Computed values

- clean Ta(110), ordered monolayer of the phosphonic acid C8H19O3P (R-PO(OH)2 → RPO3H* + ½ H2, R = octyl), 4.35 molecules per nm², 1 per cell: rev-vdW-DF2 (remark: this kind of calculation missed its lab check) monolayer thickness (from the uncoated surface's top atom to the molecules', not counting H) 11.7 Å
- intact N$_2$ molecule in the interstitial space of amorphous In–Ga–Zn oxide (In/Ga/Zn = 1/3/2), at a site beside a void where it rests at charge 0 as an N2 molecule, with N bonded to no metal, and N bonded to no metal, Fermi level at the conduction band minimum, against N2 gas: HISS (remark: a learned potential made the glass; not checked against measurements; without dispersion; one site in one model) formation energy (charge 0) 1.08 eV
- gas-phase ligand exchange WOCl4 + Al(N(CH3)2)3 → WO(N(CH3)2)Cl3 + Al(N(CH3)2)2Cl: r2SCAN-D4//ωB97X-D3(BJ) (remark: not checked against measurements) reaction enthalpy at 298 K -104.7 kJ/mol
- surface reaction SiClF$_3$* → SiF$_3$* + Cl* on the Ni-terminated δ-Ni$_2$Si(100) surface (axes b < a < c): rev-vdW-DF2 (remark: this method missed its lab check) activation barrier from the adsorbed reactant 0.32 eV, energy of the transition state relative to the gas-phase reactant -0.17 eV